First-principles data

MACE-MPA-0 (machine-learned potential) predicts that TaMo3 in P4/mmm has a cell volume per atom of 16.3 A^3/atom.
MACE-MPA-0 (machine-learned potential) predicts that CaNi2GeSi in P4/nmm has a cell volume per atom of 15.9 A^3/atom.
r²SCAN gives Zr3AlC in Pm-3m an E_form of -0.63 eV/atom.
GGA-PBEsol gives La2CoNi in P-3m1 (periodic 1/1 multilayer) (remark: doubtful) a density of states within about 0.4 eV of the Fermi energy of 0.802 states/eV per atom.
PET-OMAD-S (machine-learned potential) gives InSnCu2 in P-3m1 (periodic 2/2 multilayer) an E_form of -0.02 eV/atom.
r²SCAN predicts that LaAuInGa2 in Imm2 has a density of states within about 0.4 eV of the Fermi energy of 0.289 states/eV per atom.
GGA-PBEsol gives Ta3Ga in Cmcm an optical reflectivity at a wavelength of 589 nm of 53.23 %, a n at 589 nm of 3.339 and a n at 193 nm of 1.619.
GGA-PBEsol gives MgZrCo4 in F-43m a cell volume per atom of 12.8 A^3/atom.
PET-MAD-S 1.6 (machine-learned potential) predicts that BaLaCuSe3 in P21/m has an elastic Debye temperature θ_D of 219.0 K.
SevenNet-0 (machine-learned potential) predicts that Co4Pt2Al3Ga3 in Pmmm (periodic 1/1 multilayer) (remark: doubtful: it relaxed to a cell whose proportions differ from the given one's by over 8%) has a bulk modulus of 168 GPa.
MS-PBEl predicts that ordered Ta2.5Nb2.5Mn in Pmmm (periodic 1/1 multilayer) has a density of states within about 0.4 eV of the Fermi energy of 0.993 states/eV per atom.
GGA-PBEsol predicts that RuAl2 in Pnma has a cell volume per atom of 13.8 A^3/atom.